We ran TASK on carbon on oxygen's site with extra hydrogen near the interface of amorphous SiO$_2$ on amorphous InGaZnO$_4$, model 2 (6.6 Å into the amorphous InGaZnO4 from interface 1) (remark: one site in one model; one charge is only metastable; a nearby site is lower; a lower state of another sort isn't counted; includes a wider rearrangement of the stack; its depth differs with its charge; the same calculation in HSE06 missed its lab check) and found that its ε(+3/+2) − E$_{VBM}$, a-InGaZnO$_4$ is -1.06 eV.
We ran DFT-HSE06 on a Pt interstitial in alpha-Al$_2$O$_3$ [R$\bar{3}$c] (charge +1, spin 1/2, about C1 symmetry, nucleus: O with 4 Al at 1.91 to 2.03 Å and 1 Pt at 2.31 Å, 2.31 Å from the atom with the most spin) and found that its p contribution to the site's PAW-sphere spin magnetisation is 0.066 electrons.
When a Cl–C defect pair ($\mathrm{Cl_{C}}$–$\mathrm{C_{i}}$) in 4H-SiC (on the hexagonal site of C, net spin 1 μB at charge 0 and 0 μB at charge -1) is calculated with r²SCAN + one-dimensional multiphonon theory with HSE06 coupling (remark: it has rearranged away from the named sites; such values missed their lab check badly, and real capture can be far faster), the direct MPE electron capture cross section at room temperature (initial charge 0) is 6.8e-15 cm².
We ran r²SCAN+rVV10 on the reaction Sn(NMe2)4 → Sn(NMe2)3* + NMe2* (dissociative adsorption) on clean m-ZrO$_2$($\bar{1}$11) (1.33 nm² cell) (remark: not checked against measurements) and found that its reactant adsorption energy (negative if bound) is -3.30 eV, its energy of reaction from isolated reactants to product is -2.94 eV and its reaction energy from the separated reactants to the product, at the best site found is -3.48 eV.
When the reaction N-H* + SiMe2Cl2 → N-SiMe2Cl* + HCl (first ligand exchange) on β-Si3N4(0001) with 6.0 NH2 and 6.0 NH per nm² (1.50 nm² cell) is calculated with rev-vdW-DF2//r²SCAN+rVV10 (remark: not checked against measurements), the reactant adsorption energy (negative if bound) is -0.42 eV.
We ran HSE06 on r²SCAN geometries on an O atom (bonded to 3 In and 1 Zn; 3.96 Å from the defect) at interstitial H (charge +1; as a hydroxyl; nearest metals Zn at 2.2 Å, In at 2.5 Å, Zn at 2.5 Å, In at 2.5 Å and In at 2.6 Å) in a-InGaZnO (In:Ga:Zn = 5:1:6) (remark: such values missed their lab check; a learned potential made the glass) and found that its oxygen-17 quadrupolar coupling C_Q is 2.07 MHz.
When an O atom (neighbours Ga at 1.86 Å (which has 4 O), Ga at 1.91 Å (4 O), Ga at 2.06 Å (5 O); 1.6 Å from the defect) at an O vacancy (charge +2; the missing O was bonded to 2 Ga and 1 Zn; nearest metals Ga at 2.0 Å, Ga at 2.1 Å, Zn at 2.5 Å, Ga at 3.6 Å and Zn at 3.7 Å) in amorphous oxide of Ga and Zn in the atomic ratio 5:1 (1 eV broadening, energy scale calibrated to ZnO's measured peak) is calculated with r²SCAN with a full core hole (remark: not checked against measurements; a learned potential made the glass), the oxygen K-edge photoabsorption cross section at peak 1 of 3 is 1.46 Mb, the O K-edge absorption cross section at the 2nd of 3 peaks is 0.72 Mb and the oxygen K-edge X-ray absorption cross section at peak 3 of 3 is 0.50 Mb.
When w-GaN:In with In at 16.7% of cation sites ((0001) film at -1% biaxial strain, one quasi-random Ga40In8N48 cell, lowest unconstrained path found for polarization reversal in 48 formula units) is calculated with r²SCAN+rVV10, the volume per cation at the transition state is 23.98 Å3, the transition-state c/a ratio is 1.684 and the calculated band gap (at the transition state) is 1.84 eV.
When the surface reaction cyclo[CH(CH$_3$)CH$_2$CH$_2$CH$_2$CH$_2$](ads) → cyclo[C(CH$_3$)CH$_2$CH$_2$CH$_2$CH$_2$](ads) + H(ads) on Ir(100) is calculated with rev-vdW-DF2, the transition-state C–H bond length for the bond being broken is 1.49 Å, the magnitude of the imaginary vibrational wavenumber at the saddle point, slab kept rigid is 851 cm⁻¹, the transition-state net Bader charge of the adsorbate is 0.12 e and the ZPVE correction to the forward barrier height is -0.12 eV.
We ran r²SCAN+rVV10 on the reaction W-O + H2O → W-OH + H-O of one molecule with one W-O bond in glassy WO$_3$ (at one 1.94 Å bond picked as typical, with the attacked W bonded to 6 O, and the leaving O to 2 W at an angle of 121° to the bond) (remark: not checked against measurements; a learned potential made the glass; other bonds change too; its cells are open ones, with large voids; the search is unsure in glasses with a metal) and found that its reactant complex energy with respect to the isolated molecule and the empty glass is -0.98 eV.
We ran DFT-HSE06 on an N vacancy with added H and F near the interface of Si3N4 on the polar faces of GaN (1.2 Å into the amorphous Si3N4 from interface 1, the Ga face, (0001), of GaN against Si3N4) (remark: one site in one model; shallow levels aren't counted) and found that its most stable defect charge state with the Fermi energy at the valence-band maximum of GaN is 3 e and its thermodynamically stable charge state at E$_F$ = E$_{CBM}$ in GaN is 1 e.
We ran r²SCAN+rVV10 on the band of the C-H stretch of CH bonded to two C and three Mo (mixed with the C-H stretch of CH bonded to two C, Mo and Pt; the higher in wavenumber of 2 such; one mode per cell) at the reacting site after the step Pt(MeCp)Me3 → Pt(MeCp)Me2* + Me* on clean Mo(110) surface (1.1 nm² cell) (remark: not checked against measurements; other bonds also changed, which the equation doesn't show; the product may have lower forms) and found that its infrared intensity per cell for polarization perpendicular to the surface is 0.0 km/mol.